Simulation summary

Within r2SCAN+U, trigonal Ba₂ZnCoO₄ in No. 152 is found to have an average volume per atom of 16.8 Å³ per atom.
cubic CoNiPd₂ in No. 225 was studied in DFT-r2SCAN, where its theoretical density equals 10.38 g/cm³, its energy relative to competing phases equals 62 meV/atom, its E_coh equals 4.36 eV atom⁻¹ and its total density of states (TDOS) at EF equals 0.71 per eV per atom.
Within DFT-r2SCAN, cubic SrVO₃ in No. 221 is found to have a maximum hopping amplitude t_max of the frontier d bands of 0.264 eV, a spread of the on-site energies of the frontier d orbitals of 0.00 eV, a frontier d-band width W of 2.48 eV and an electronic dimensionality from the connectivity of the dominant hopping integrals of 3.
Within DFT-r2SCAN, triclinic Si₃B₄ in No. 2 is found to have a theoretical density of 2.32 g/cm³, an energy relative to competing phases of 77 meV/atom, an E_coh of 5.49 eV atom⁻¹ and a total density of states (TDOS) at EF of 0.22 per eV per atom.